Computed values

* amorphous SiO2 with a surface OH density of 4.1 nm⁻², Cl atom (bonded to Si; accepting an H bond from O; one of 2 alike) of intact adsorbed SiCl2, surface coverage 0.69 nm⁻²: r2SCAN+rVV10 (remark: one small patch, and a learned potential made the glass; the surface is metastable, as it has a lower form; at best metastable, as a reacted form is lower) bond length d(Cl-Si) 2.16 Å, d(H···A) of the H-bond accepted from O 2.29 Å, Δz above the uppermost heavy atom of the adsorbate-free surface 2.4 Å
* initially clean Ge(100)-p(2×2) with buckled dimers after adsorption of 3.1 Cl atoms per nm², 1.28 nm² supercell: r2SCAN+rVV10 (remark: this method missed its lab check on level shifts) highest occupied state of the slab relative to the vacuum level -5.89 eV, vacuum-aligned CBM energy of the slab -5.15 eV
* adsorbed WCl5 on an unsupported MoS2 monolayer, 0.72 intact molecules per nm²: rev-vdW-DF2//r2SCAN+rVV10 (remark: not checked against measurements) E_ads (negative for stable adsorption) -0.45 eV
* [HfF(OH)5]2- in aqueous media, octahedral structure, 2S + 1 = 1: B3LYP-D4/C-PCM with no outer waters bond distance d(O–H) for the H with the most positive atomic charge 0.967 Å, zero-point energy (ZPE) 159.3 kJ/mol, coordination number of hafnium 6
* CoCp2 adsorbed on bare monoclinic ZrO2(-111), 0.75 intact molecules per nm²: HSE06-D3//r2SCAN+rVV10 (remark: not checked against measurements) E_ads (negative for stable adsorption) -1.16 eV
* Al3Pd2 (P-3m1, No. 164), V_{Pd}: DFT (r2SCAN) (remark: this method missed its lab check on diffusion in compounds) effective defect formation energy in the stoichiometric compound at 300 °C 1.07 eV
* the gas-phase dissociative electron attachment e⁻ + PO → P + O⁻: B2GP-PLYP-D3(BJ)//ωB97X-D3(BJ) (remark: not checked against measurements) thermodynamic threshold (T = 0 K) 4.67 eV
* polar orthorhombic (Pca21) ZrO2 with Sc on 3.12% of the cation sites and F on 1.56% of the anion sites, σ = 0, one Zr31ScO63F SQS supercell, coherent polarization reversal with polar/spacer layer exchange: DFT (r2SCAN) (remark: the same calculation in r2SCAN+rVV10 missed its lab check; another path to the same state is lower; real films switch at far lower fields) E_c,int from the path's maximum slope, forward direction 14.4 MV/cm, ideal coercive field from the steepest point of the switching energy profile, backward 11.8 MV/cm
* gaseous TaHCl2, name: dichlorohydridotantalum: binary-encounter-Bethe (BEB) theory on Hartree-Fock orbitals with an ωB97M-V threshold (remark: not checked against measurements; Hartree-Fock's electronic state may differ from DFT's) peak total electron-impact ionisation cross-section 11.2 Å², energy of the electron-impact ionisation cross-section maximum 68 eV
* Pt(111) with 0.9×10¹⁴ F/cm² on its terrace, etch step *Pt + *F → PtF(g) (the Pt is an adatom, and takes F from the terrace), 1.07 nm² supercell: RPBE//r2SCAN+rVV10 (remark: not checked against measurements; another form of the site takes a further ligand with no barrier; its electronic state is in doubt; the open-shell product is less sure) net reaction energy after product desorption 2.72 eV
* an isolated pair of neutral Y and W atoms, lowest electronic state found: scalar-relativistic r2SCAN energy of the second-lowest electron configuration found relative to the lowest at r = 1.6 Å 0.42 eV, energy of the second-lowest electron configuration found relative to the lowest at r = 1.8 Å 0.62 eV, energy of the second-lowest electron configuration found relative to the lowest at r = 2 Å 0.63 eV, energy of the second-lowest electron configuration found relative to the lowest at r = 2.2 Å 0.59 eV
* the gas-phase dissociation SeBr2⁺ → SeBr⁺ + Br: ωB97M-V//ωB97X-D3(BJ) (remark: not checked against measurements) dissociation energy (T = 0 K) 2.06 eV
* an isolated pair of neutral Lu and Au atoms, lowest electronic state found, spin-unrestricted: scalar-relativistic LDA (remark: unlike r2SCAN's) number of unpaired electrons (n_α − n_β) at r = 0.45 Å 0.00, number of unpaired electrons (n_α − n_β) at r = 0.6 Å 2, number of unpaired electrons (n_α − n_β) at r = 1.5 Å 0.00
* an isolated pair of neutral Al and Sb atoms, lowest electronic state found, relative to the separate atoms: scalar-relativistic r2SCAN (remark: not checked against measurements) interaction energy at a separation of 0.2 Å 11634.7 eV, interaction energy at a separation of 0.25 Å 7174.2 eV, interaction energy at a separation of 0.3 Å 4776.3 eV, interaction energy at a separation of 0.35 Å 3327.0 eV, interaction energy at a separation of 0.45 Å 1696.3 eV, interaction energy at a separation of 0.5 Å 1254.2 eV
* Si(100)-(2×1) surface made up of H–Si–Si–OH dimers with all OH groups on one side of the row, band of the bend of OH bonded to Si (one mode per cell) at the reacting site after the step O-H* + MoO2Cl2 → O-MoO2Cl* + HCl, 1.2 nm² surface cell: r2SCAN+rVV10 (remark: not checked against measurements; this method's intensities are noisy on Si and Ge, and weak ones by twofold or more; the product may have lower forms) IR band intensity per simulation cell (electric field along the surface normal) 98 km/mol
* bare Mo(110), ordered monolayer of the phosphonic acid C10H6F17O3P (R-PO(OH)2 → RPO3* + H2, R = 1H,1H,2H,2H-perfluorodecyl), 2.38 molecules per nm², 1 per cell: rev-vdW-DF2 N_gauche in the tails 0 per cell, mean molecule–substrate bond count 5 per molecule, mean molecule–substrate oxygen–molybdenum bond distance 2.24 Å
* low-density non-crystalline InGaZnO4 (mass density 5.53 g/cm³), In atom (neighbours O at 2.07, 2.13, 2.14, 2.24 and 2.27 Å; nearest metal Ga at 3.02 Å; 7.21 Å from the defect) at an O vacancy holding one H (charge 0; as H on metal; the missing O was bonded to 1 In and 2 Ga; nearest metals Ga at 1.7 Å, In at 2.3 Å, Ga at 2.5 Å, Ga at 3.5 Å and Zn at 3.6 Å): DFT (r2SCAN) (remark: not checked against measurements; a learned potential made the glass; it may ionize in a larger cell; this method's Ga and In couplings were 30 to 70% too small in two measured radicals; the isotropic part lacks core polarization; this form is never the stable one in HSE06) isotropic hyperfine interaction with the indium-115 nucleus 169 MHz, ¹¹⁵In hyperfine coupling tensor principal component (smallest in magnitude) 167 MHz, intermediate-magnitude principal value of the ¹¹⁵In hyperfine tensor 168 MHz, principal ¹¹⁵In hyperfine coupling constant of greatest magnitude 171 MHz
* gas-phase ion-pair formation e⁻ + ZrCl4(thf) → ZrCl4⁻ + THF⁺ + e⁻, thf: tetrahydrofuran: ωB97M-V//ωB97X-D3(BJ) (remark: not checked against measurements) thermodynamic threshold (T = 0 K) 8.51 eV
* hydroxylated monoclinic HfO2 (-111) facet with 2.3 terminal OH and 2.3 μ-OH groups per nm², surface Hf atom (bonded to 6 O, and to F of the adsorbate; 1.7 Å below the adsorbate-free surface's top heavy atom; one of 2 alike) beside reacted ClF3 (split into ClF2 (on Hf) and F (on Hf)), surface coverage 0.76 nm⁻²: r2SCAN+rVV10 (remark: other products may be lower) minimum Hf–O bond length 2.10 Å, max. Hf-O bond distance 2.34 Å, bond length between surface Hf and adsorbate F 2.02 Å
* a-Si3N4 with 4.3 NH2/nm² and 4.3 NH/nm², reaction [C5HF6O2]* + MoO2Cl2 → Cl* + [C5HF6O2]MoO2Cl at a full inhibitor layer of hexafluoroacetylacetone (enol) (bound by Hhfac + NH2* → C5HO2F6* + NH3; 1.7 per nm²), lateral cell area 1.16 nm², under 10 Pa of gas: transition-state theory on r2SCAN+rVV10 (remark: not checked against measurements; its edge-sharing tetrahedra may be unusually reactive; one patch of a glass that a learned potential made; the slab has a lower form; with estimated vibrations) log10(r_net / s⁻¹) per site at 250 °C, competing reactions neglected -14.2, log10(r_net / s⁻¹) per site at 400 °C, competing reactions neglected -11.3, log10(r_net / s⁻¹) per site at 550 °C, competing reactions neglected -9.5
* bare Ru(0001), inhibitor layer of HCOOH (bound by HCOOH → CHO2* + ½ H2), 1.57 nm² cell: rev-vdW-DF2//r2SCAN+rVV10 (remark: r2SCAN+rVV10 missed its lab check on layers' densities and losses) ΔE_rxn per added molecule, 5.1 → 6.3 nm⁻² -1.39 eV, ΔE_rxn per added molecule, 6.3 → 7 nm⁻² -1.40 eV, ΔE_rxn per added molecule, 7 → 7.6 nm⁻² -1.06 eV, ΔE_rxn per added molecule, 7.6 → 8.3 nm⁻² 0.01 eV
* free pair of neutral iron and technetium atoms, lowest-lying state found, measured from the free-atom dissociation limit: scalar-relativistic LDA (remark: not checked against measurements) interaction energy at a separation of 2 Å -3.842 eV
* amorphous In-Zn oxide (In:Zn = 1:1), In atom (bonded to 5 O and 1 H; to 6 O without the defect; 1.98 Å from the defect) at an O vacancy holding one H (charge +1; as H on metal; the missing O was bonded to 3 In and 1 Zn; nearest metals Zn at 1.9 Å, In at 2.2 Å, In at 2.6 Å, In at 2.7 Å and Zn at 2.7 Å): DFT (r2SCAN) (remark: not checked against measurements; a learned potential made the glass; without the cell's charged background, about 0.2 eV higher per unit of positive charge; with the core hole its sign may differ) In 1s binding energy shift in the initial-state approximation, relative to the In mean in the pristine film 0.54 eV, In 1s BE shift (initial state only, same atom, defective minus pristine) 0.43 eV
* amorphous indium gallium zinc oxide with an atomic ratio of In:Ga:Zn = 4:1:1, O atom (bonded to 3 In and 1 Ga at 2.07 to 2.22 Å), non-defective cell, melt-quench realization 2: HSE06 on r2SCAN geometries (remark: such values missed their lab check; a learned potential made the glass) oxygen-17 quadrupolar coupling C_Q -2.06 MHz
* β-Ga2O3 (C2/m, No. 12), As_{O}, threefold-coordinated O site with two tetrahedral Ga neighbors, +1 charge state, free-carrier scattering neglected, defect concentration 1×10²⁰ cm⁻³, directionally averaged: PBEsol (partly with r2SCAN force constants) + T-matrix and Boltzmann transport (remark: the same calculation in r2SCAN missed its lab check on dopants that give free carriers; the defect's scattering is probably a little low) phonon thermal conductivity at 300 K with mean free paths limited to 20 nm by boundary scattering 4.70 W/m-K, phonon thermal conductivity at 300 K with mean free paths limited to 100 nm by boundary scattering 7.05 W/m-K, phonon thermal conductivity at 300 K with mean free paths limited to 1000 nm by boundary scattering 10.4 W/m-K
* the gas-phase reaction La(iPrCp)3 → La(iPrCp)2 + iPrCp: ωB97M-V//PBE0-D3(BJ) (remark: not checked against measurements) BDE at 298 K 439.9 kJ/mol, reaction Gibbs free energy at 298 K and 1 bar 374 kJ/mol, reaction Gibbs free energy at 500 K and 1 bar 327 kJ/mol, reaction Gibbs free energy at 700 K and 1 bar 280 kJ/mol
* cleavage of bromine from surface-bound CH3Br, with CH3 and Br both staying adsorbed, on NbSi2(10-12) terminated by silicon: harmonic transition-state theory on RPBE//rev-vdW-DF2 lg(k_fwd/s⁻¹) at 200 °C 5.3, lg(k_fwd/s⁻¹) at 300 °C 6.7, lg(k_fwd/s⁻¹) at 400 °C 7.7, log10 of the backward rate constant in site⁻¹ s⁻¹ at 300 °C and unit coverages -7.4, log10 of the probability of reaction per surface impingement from the gas at 300 °C -9.5
* gas-phase ion-pair formation e⁻ + Ir(CO)(CNMe) → Ir(CO)⁺ + CNMe⁻ (as loosely held pieces) + e⁻, CNMe: methyl isocyanide: PBE0-D3(BJ)//ωB97X-D3(BJ) (remark: not checked against measurements) thermodynamic threshold (T = 0 K) 11.35 eV
* HfO2:Si (9.38 cat%) in the monoclinic P21/c phase, zero stress, one Hf29Si3O64 special quasirandom structure (SQS): hybrid DFT (HSE06) (remark: not checked against measurements; the monoclinic phase is strongly distorted) smallest pseudocubic lattice constant 5.073 Å, intermediate-length cell edge in the pseudocubic setting 5.081 Å, largest of the three pseudocubic cell lengths 5.353 Å
* SiHI adsorbate on the silicon-terminated (111) face of TiSi2 in the C54 structure: rev-vdW-DF2 net atoms-in-molecules (AIM) charge of the adsorbate -0.21 e, work function change upon adsorption at one adsorbate per 1.36 nm² 0.14 eV, top harmonic vibrational frequency of the adsorbed species 2096 cm-1
* the gas-phase reaction WCl5(OSiMe3) → WCl5 + OSiMe3: ωB97M(2)//PBE0-D3(BJ) (remark: not checked against measurements; spin-orbit coupling is treated only roughly) BDE at 298 K 348.0 kJ/mol
* tricarbonyl(1,3-cyclohexadiene)ruthenium adsorbed on amorphous Al2O3 with 7.2 OH per nm², coverage 0.90 per nm², intact: r2SCAN+rVV10 (remark: not checked against measurements; one small patch, and a learned potential made the glass; the surface is metastable, as it has a lower form) E_ads (negative for stable adsorption) -0.94 eV